Calculated properties

Task: estimate the transition-state theory on r2SCAN+rVV10 result for the etch step (*Si)SiH(OH)2 + HF(g) + H2O(g) → *SiH + H2O(g) + SiHF(OH)2(g) (HF breaking the last Si-Si back bond, with H2O as the proton's relay) on Si(111) capped by a monolayer of H, one on each topmost Si (simulation cell with a 1.15 nm² cross-section parallel to the surface) (remark: this method missed its lab check on barriers; a lower path may exist).
Answer: log10 of the rate coefficient in s⁻¹ for crossing the activation barrier from the adsorbed state, 25 °C -16.7, log10 of the rate coefficient in s⁻¹ for crossing the activation barrier from the adsorbed state, 250 °C -4.6 and log10 of the rate coefficient in s⁻¹ for crossing the activation barrier from the adsorbed state, 600 °C 1.8

Task: estimate the transition-state theory on RPBE//r2SCAN+rVV10 result for the reaction CH3* + H* → CH4(g) (recombinative desorption) at two bonded surface atoms (Ge-CH3 and Ge-H) on Si(110) with H termination away from the reaction site (cell cross-section 1.25 nm² parallel to the surface) (remark: r2SCAN+rVV10 missed its lab check on barriers).
Answer: log₁₀ of the first-order rate constant for crossing the barrier from the start of the path, in s⁻¹, at 400 °C -4.1, log₁₀ of the first-order rate constant for crossing the barrier from the start of the path, in s⁻¹, at 600 °C 0.0, log₁₀ of the first-order rate constant for crossing the barrier from the start of the path, in s⁻¹, at 800 °C 2.6 and log₁₀ of the first-order rate constant for crossing the barrier from the start of the path, in s⁻¹, at 1000 °C 4.4

Q: What does transition-state theory on ωB97M-V//r2SCAN+rVV10 with a CCSD(T) cluster correction give for the reaction O-H* + SiMe3(NC4H8) → O-SiMe2(NC4H8)* + CH4 (first ligand exchange) on α-cristobalite SiO2(101) with 4.9 single silanols per nm² (1.63 nm² cell) (remark: r2SCAN+rVV10 missed its lab check on barriers)?
A: The lg(k/s⁻¹), adsorbed state → TS, at 100 °C is -15.2, the lg(k/s⁻¹), adsorbed state → TS, at 200 °C is -9.6, the lg(k/s⁻¹), adsorbed state → TS, at 300 °C is -5.9 and the lg(k/s⁻¹), adsorbed state → TS, at 400 °C is -3.3.

Q: What does transition-state theory on ωB97M-V//r2SCAN+rVV10 give for the reaction O-H* + AlMe2(OiPr) → O-AlMe(OiPr)* + CH4 (first ligand exchange) on hydroxylated monoclinic ZrO2(001), with 7.5 bridging OH per nm² (1.07 nm² cell) (remark: r2SCAN+rVV10 missed its lab check on barriers)?
A: The lg(k/s⁻¹), adsorbed state → TS, at 100 °C is 1.5, the lg(k/s⁻¹), adsorbed state → TS, at 200 °C is 3.9, the lg(k/s⁻¹), adsorbed state → TS, at 300 °C is 5.4 and the lg(k/s⁻¹), adsorbed state → TS, at 400 °C is 6.5.

Task: estimate the transition-state theory on RPBE//r2SCAN+rVV10 result for the etch step *RhF + *F → RhF2(g) (the Rh is an adatom, and takes F from the terrace) on Rh(111) at a terrace loading of 4.0 F/nm² (simulation cell with a 0.99 nm² cross-section parallel to the surface) (remark: not checked against measurements; its electronic state is in doubt; r2SCAN+rVV10's magnetism here may be an artefact; the products lie above the transition state; the saddle may be that of another motion).
Answer: log10(k [s⁻¹]) of the activated step at 25 °C 10.2, log10(k [s⁻¹]) of the activated step at 250 °C 11.2 and log10(k [s⁻¹]) of the activated step at 600 °C 11.7

Q: What does transition-state theory on HSE06-D3(BJ)//r2SCAN+rVV10 give for the reaction O-H* + O-GaMe2* → (O)2GaMe* + CH4 (later ligand exchange; following O-H* + GaMe3 → O-GaMe2* + CH4; the grafted Ga is bonded to one O and one OH of the surface) on hydroxylated rutile SnO2(110) (4.7 terminal OH nm⁻², 4.7 bridging OH nm⁻²) (cell cross-section 1.29 nm² parallel to the surface) (remark: r2SCAN+rVV10 missed its lab check on barriers; other bonds change too; sensitive to the slab's thickness)?
A: The common logarithm of the reaction rate constant over the barrier (s⁻¹) at T = 100 °C is -4.7, the common logarithm of the reaction rate constant over the barrier (s⁻¹) at T = 200 °C is -1.1, the common logarithm of the reaction rate constant over the barrier (s⁻¹) at T = 300 °C is 1.2 and the common logarithm of the reaction rate constant over the barrier (s⁻¹) at T = 400 °C is 2.8.